Simulation summary

orthorhombic ZnSe (zinc selenide) [Cmc2₁, no. 36] by PBEsol → bulk modulus 65 GPa [experiment: ZnSe (F-43m): bulk modulus 59 GPa (polycrystal, 298 K)]
Sr2Ta2O7 [C2/m] by HSE12s+SOC → conduction-band effective mass 0.56 mₑ
cubic Cu₇Al [Fm3̄m, no. 225], neutral interstitial H, simulation box of 32 atoms by r²SCAN+D3(BJ) → density of states N(E) averaged over approximately E_F ± 0.4 eV 0.268 states/eV per atom
orthorhombic SrSnO₃ (strontium stannate) [Cmcm, no. 63], (110) surface, slab thickness = 9.2 Å by PBEsol → electron affinity χ 3.4 eV